Task: estimate the SevenNet-0 (machine-learned potential) result for FeCrTe2 (space group P-3m1, trigonal).
Answer: G_Hill 13.89 GPa, E_VRH 36.34 GPa, C11 72.53 GPa, C12 33.76 GPa, C13 26.95 GPa and C33 24.89 GPa

Q: What does rev-vdW-DF2 give for a Va_B⁰ center (site 1 of 2) in BN (space group P-6m2, hexagonal) (supercell of 36 atoms) (remark: doubtful: the moment doesn't fit the electron count, so bands are partly filled on this k-mesh)?
A: The net μ_spin per cell is 1.729 μB and the max. atomic spin moment m_s is 0.335 μB.

Task: estimate the DFT-PBEsol result for a NbTaC(11-20) slab (space group P3m1, trigonal) (thickness t = 6.2 Å).
Answer: density of electronic states g(E) within roughly 0.2 eV on either side of the Fermi level 0.920 states/eV per atom

Q: What does LAK give for the (110) surface of cubic BAs (space group F-43m) (10.1 Å film)?
A: The calculated min. direct gap is 2.013 eV.
When bulk BAs (F-43m) is measured, the smallest direct gap is 4.12 eV (298 K, ellipsometry).

Q: What does optB88-vdW give for a Sb_As center (site 2 of 5) in In6PAs5 (space group P3m1, trigonal) (1/20 substitution) (remark: doubtful: it includes the strain energy of another functional's geometry)?
A: The substitution energy is 0.4 eV.

Task: estimate the DFT-PBEsol result for GaAlSb2 (space group Pmc21).
Answer: conduction-band effective mass 0.13 m_0

Q: What does rSCAN give for Fe3Co3LiSi4 (space group R3m, rhombohedral)?
A: The calculated VBM–CBM gap is 0.0 eV.

Task: estimate the DFT-PBE result for a TiN(001) slab (thickness t = 6.4 Å).
Answer: surface energy per unit area 1.2 J/m^2

Q: What does SevenNet-l3i5 (machine-learned potential) give for a W3Ge2Si4(110) slab (space group C2/m, monoclinic) (thickness t = 7.6 Å)?
A: The surface energy per unit area is 1.9 J/m^2.

Q: What does DFT-r2SCAN give for a sheet of ordered W0.5Mo0.5Se1.5Te0.5 (space group C2/m, monoclinic) (1L)?
A: The directional harmonic mean hole mass ⟨1/m_h*⟩⁻¹ is 0.547 m_0.

Q: What does PBE+D3 give for ZnCdMgO3 (space group Cmc21, orthorhombic) (remark: doubtful: it includes the strain energy of another functional's geometry)?
A: The formation energy per atom is -1.7 eV atom⁻¹.

Q: What does HSE06@PBE give for the (100) surface of BaTeS2 (space group P-421m) (10.8 Å film)?
A: The IP is 5.6 eV.